Computed values

Q: What does r²SCAN+rVV10 give for P42/nmc tetragonal ZrO₂, La on 12.5% of cation sites, compensating O vacancies on 3.12% of O sites (in-plane cell vectors of the polar phase's (001) plane scaled by -2% biaxial strain, own orientation of lowest energy, one special quasi-random Zr₂₈La₄O₆₂ cell) (remark: the tetragonal cell is distorted, and is tetragonal only on average)?
A: The average Bader charge of La is 2.14 e, the average Bader charge of Zr is 2.69 e and the average Bader charge of O is -1.35 e.

Task: estimate the r²SCAN+rVV10 result for antipolar orthorhombic (Pbca) HfO2 with La on 12.5% of the cation sites and Ta on 12.5% of the cation sites (stress-free, one quasi-random Hf24La4Ta4O64 cell).
Answer: average Bader charge of La 2.14 e, average Bader charge of Hf 2.73 e, average Bader charge of Ta 3.02 e and average Bader charge of O -1.34 e